First-principles data

- TiSi5C6 (P3m1), neutral Si vacancy (site 2 of 5), 48-atom cell: PBEsol average nearest-neighbor outward relaxation at the defect site 0.319 Å, max. displacement of host atoms 0.376 Å
- Si3C2 (R-3m), neutral C vacancy (site 2 of 2), 40-atom cell: PBE average nearest-neighbor outward relaxation at the defect site -0.022 Å, max. displacement of host atoms 0.187 Å
- trigonal HfWC (P3m1, No. 156), neutral vacancy on the carbon sublattice, supercell size: 27 atoms: PBEsol average nearest-neighbor outward relaxation at the defect site 0.033 Å, max. displacement of host atoms 0.076 Å
- rhombohedral In<sub>2</sub>NAs (R3m, No. 160), neutral vacancy on the arsenic sublattice, supercell size: 28 atoms: PBE average nearest-neighbor outward relaxation at the defect site -0.194 Å, max. displacement of host atoms 0.454 Å
- rhombohedral Sb<sub>3</sub>As (R-3m, No. 166), neutral vacancy on the antimony sublattice, 32-atom supercell at +1.5% (0001) epitaxial strain: PBE average nearest-neighbor outward relaxation at the defect site 0.034 Å, max. displacement of host atoms 0.309 Å
- MgGeO3 (C2/m), neutral Mg vacancy, 30-atom cell: PBE average nearest-neighbor outward relaxation at the defect site 0.145 Å, max. displacement of host atoms 0.287 Å
- GeSi2 (I-4m2), neutral Si vacancy (next to 4 Ge), 30-atom cell: PBEsol average nearest-neighbor outward relaxation at the defect site -0.349 Å, max. displacement of host atoms 0.382 Å
- orthorhombic Cs<sub>3</sub>BrI<sub>2</sub> (Cmmm, No. 65), neutral vacancy on the iodine sublattice, supercell size: 24 atoms: PBEsol average nearest-neighbor outward relaxation at the defect site -0.014 Å, max. displacement of host atoms 0.031 Å